Calculated properties

With PBEsol, we obtain for Mn2TaAl (Fm-3m) a volume per atom of 13.0 Å³ per atom. With PBEsol, we obtain for Fe3Ni3C (Pbcm) a volume per atom of 10.0 Å³ per atom. Calculations on ScTi4P5 (P63/mmc) with r2SCAN+rVV10 yield a volume per atom of 16.1 Å³ per atom. With r2SCAN+U, we obtain for MnTi2GeO6 (R-3) a volume per atom of 12.9 Å³ per atom. Calculations on Co3Al2 (I4/mmm) with PBEsol yield a volume per atom of 11.2 Å³ per atom. Calculations on Cu2MgSiTe4 (Pnma) with r2SCAN+rVV10 yield a volume per atom of 27.4 Å³ per atom. With r2SCAN, we obtain for NbOF (Pnma) a volume per atom of 12.6 Å³ per atom. With r2SCAN, we obtain for SrCoMnN2 (Pmmn) a volume per atom of 13.0 Å³ per atom. Calculations on Co2NbSi (P21/m) with r2SCAN yield a volume per atom of 12.7 Å³ per atom. Calculations on FeAuSi2 (C2221) with r2SCAN yield a volume per atom of 14.7 Å³ per atom. With r2SCAN+U, we obtain for Cu2CoScO5 (Pna21) a volume per atom of 10.8 Å³ per atom. Calculations on TiMn3RuP4 (C2/m) with r2SCAN+rVV10 yield a volume per atom of 14.3 Å³ per atom.